Q: What does transition-state theory on r²SCAN+rVV10 give for Mo(CO)6 adsorbed on Co native oxide surface model: wurtzite CoO(0001), 5.7 OH/nm², all bridging (supercell area 1.40 nm², p_gas = 10 Pa) (remark: not checked against measurements)?
A: The base-10 logarithm of the equilibrium fractional coverage of the intact adsorbate at 250 °C, without reactions is -7.5.

Task: estimate the RPBE result for Ir (space group Fm-3m) (in shear on (110) along [001], other stresses relaxed).
Answer: shear force per unit deformed area at 1.4% shear strain 3.45 GPa, shear force per unit deformed area at 3.5% shear strain 8.54 GPa, shear force per unit deformed area at 7% shear strain 16.6 GPa and shear force per unit deformed area at 10.5% shear strain 24.0 GPa

Task: estimate the ωB97M-V without VV10//ωB97X-D3(BJ) result for gaseous TaCl4(OSiMe3) (name: tetrachloro(trimethylsiloxo)tantalum).
Answer: permanent dipole moment 4.32 D

Task: estimate the HSE06 result for lithium at a substitutional site (Li_C) in carbon (space group #227) (ground-state configuration in each charge state) (remark: the spin is unsure).
Answer: defect level E(+1/0) − E_v, hydrostatic strain with ΔV/V₀ = -1.5% 0.966 eV, defect level E(+1/0) − E_v, hydrostatic strain with ΔV/V₀ = +1.5% 0.948 eV, charge transition level ε(+1/0) relative to the VBM at -2% biaxial strain in the (001) plane, most favorable defect orientation 0.851 eV, charge transition level ε(+1/0) relative to the VBM at +2% biaxial strain in the (001) plane, most favorable defect orientation 0.705 eV, defect level E(+1/0) − E_v in the most stable orientation, uniaxially stressed along [110] to -1% strain 0.946 eV and defect level E(+1/0) − E_v in the most stable orientation, uniaxially stressed along [110] to +1% strain 0.923 eV

Q: What does r²SCAN+rVV10 give for a 4-atom Bi cluster on Si(100)-(2×1), with one H on each dimer atom (unreacted with the surface) (remark: this method missed its lab check; the flat form isn't level)?
A: The energy of the heaped or upright form less the flat-lying form is -1.61 eV.

Q: What does PBE0-D3(BJ)//ωB97X-D3(BJ) give for the gas-phase dissociative electron attachment e⁻ + TaCl4(SMe) → TaCl3(SMe) + Cl⁻ (remark: not checked against measurements)?
A: The thermodynamic threshold energy at 0 K is 0.10 eV.

Task: estimate the PBEsol result for Cl substituting for Ni at the metastable form of the coincidence interface of Si-terminated NiSi2(111) with O-terminated α-quartz SiO2(0001) (areal solute density 1/0.88 nm⁻², commensurate 7:4 surface cells, θ = 19.1°, ε(SiO2) = 2.4%, 2.4%) (remark: the same calculation in r2SCAN missed its lab check; an idealized interface, with no sites tried inside the SiO2; the partner has distorted; the clean interface may be only metastable; a lower, rearranged form isn't counted; the fracture surfaces are metastable; the conductor would break within itself first; the bare oxygen-rich face may have a lower form).
Answer: ΔW_sep per solute atom (Rice-Wang), solute on the NiSi2 fracture surface, negative for embrittlement -1.44 eV

Q: What does r²SCAN give for a Zn atom (bonded to 4 O and 1 H; to 5 O without the defect; 1.93 Å from the defect) at an O vacancy holding one H (charge +1; as H on metal; the missing O was bonded to 2 In and 2 Zn; nearest metals Zn at 1.7 Å, Zn at 2.0 Å, In at 2.1 Å, In at 3.0 Å and In at 3.5 Å) in amorphous InGaZnO4 (cooled at 270 K/ps) (remark: not checked against measurements; a learned potential made the glass; without the cell's charged background, about 0.2 eV higher per unit of positive charge; with the core hole its sign may differ)?
A: The initial-state Zn 1s core-level binding energy shift relative to the Zn average in the defect-free film is 0.72 eV and the initial-state zinc 1s core-electron binding energy minus that of the same atom without the defect is 0.66 eV.